Simulation summary

aqueous [Hg(C₂H₃O₂)₂(H₂O)₂] complex, distorted seesaw, singlet, ligand bound by 2 carboxyl O; ligand, in any protonation state: acetate | B3LYP-D4/C-PCM with no outer waters | Hg–O coordination distance for the bound carboxyl group 2.084 Å | minimum Hg–O(H2O) bond distance 2.630 Å | longest Hg–O(H2O) bond 2.679 Å
surface reaction CH₃OH* + Cl* ⟶ CH₃O* + HCl* on the Rh(100) slab | harmonic transition-state theory on r2SCAN+rVV10//rev-vdW-DF2 (remark: the same calculation in rev-vdW-DF2 missed its lab check on barriers; freeing the products takes more than this barrier; the path's real top is probably higher; only an estimate, as no saddle converged; a reactant or product has no intact minimum) | log10(k_f/s⁻¹) at 200 °C, per site at unit coverages -1.6 | log10(k_f/s⁻¹) at 300 °C, per site at unit coverages 1.1 | log10(k_f/s⁻¹) at 400 °C, per site at unit coverages 3.1
HfSiO₄ (space group I4₁/amd, tetragonal), oxygen divacancy (V_O–V_O), charge state -2 | r2SCAN (remark: such values missed their lab check) | initial-state O 1s core-level binding-energy shift relative to the perfect crystal (single atom 2.3 Å from the defect center, lower value of the 2 inequivalent sites at that distance) -0.86 eV | initial-state chemical shift of the oxygen 1s binding energy, referenced to the perfect lattice, for the atom with the higher value of 2 distinct kinds lying 2.3 Å from the centre of the defect -0.18 eV | O 1s E_B(defective) − E_B(pristine) in the initial-state picture for an atom 2.8 Å from the defect centre -0.98 eV | O 1s E_B(defective) − E_B(pristine) in the initial-state picture for an atom 3.0 Å from the defect centre -0.86 eV | initial-state O 1s core-level binding-energy shift relative to the perfect crystal (single atom 3.1 Å from the defect center, lower value of the 2 inequivalent sites at that distance) -0.89 eV | initial-state chemical shift of the oxygen 1s binding energy, referenced to the perfect lattice, for the atom with the higher value of 2 distinct kinds lying 3.1 Å from the centre of the defect -0.59 eV
hydroxylated alpha-Al₂O₃ (0001) carrying 15.3 × 10¹⁴ bridging OH/cm², band of the Al-O stretch of OH bonded to two Al and Ru (2 modes per cell) at the reacting site after the step O-H* + Ru(EtCp)2 → O-Ru(EtCp)* + EtCpH, cell covering 1.4 square nanometres | rev-vdW-DF2 (remark: the product may have lower forms) | average interatomic distance in the bonds that stretch 1.850 Å
a-InGaZnO (In:Ga:Zn = 1:3:6), O atom (bonded to 1 In, 1 Ga and 2 Zn at 1.97 to 2.16 Å), sample 5, generated by quenching, no defect introduced | LAK on r2SCAN geometries (remark: such values missed their lab check; a learned potential made the glass) | ¹⁷O C_Q 3.93 MHz
hydroxylated monoclinic ZrO2(-111), with 4.5 bridging OH per nm², ordered monolayer of the silanetriol C8H20O3Si (O-H* + R-Si(OH)3 → O-Si(OH)2R* + H2O, R = octyl), 2.25 molecules per nm², 1 per cell | rev-vdW-DF2 (remark: this kind of calculation missed its lab check; such changes were mostly too negative; the silanes aren't cross-linked; protons moved, so the layer isn't quite the equation's product; includes a rearrangement of the surface) | WF shift vs. uncoated substrate (flat-band vacuum-level step) -0.62 eV
monoclinic HfO2 (space group P21/c), Ca on Hf's site next to interstitial H, charge 0, spin 1/2, about C1 symmetry, nucleus: H with 1 O at 0.99 Å, 1 Ca at 2.18 Å and 1 Hf at 2.43 Å, part of the defect, 2.99 Å from the atom with the most spin | DD-PBE0 on HSE06 geometries (remark: this charge is never the stable one) | ¹H isotropic hyperfine coupling constant -0.43 MHz | electron–nuclear dipolar coupling A_dip of ¹H (A∥ = A_iso + 2A_dip) 2.12 MHz | atomic spin population (Voronoi partitioning) 0.000 electrons
zinc-blende CdTe (space group F4̄3m, cubic), P substitutional on Cd (P_Cd), under the most favourable growth conditions for the dopant, Δμ_P = 0 eV and Δμ_Cd = -1.03 eV relative to the elemental phases | r2SCAN+rVV10 with HSE06 band edges (remark: not checked against measurements) | defect formation energy at the valence band maximum (q = +1) 1.09 eV | defect formation energy at the valence band maximum (q = -1) 3.82 eV | energy of defect formation with the Fermi level at the gap centre 1.88 eV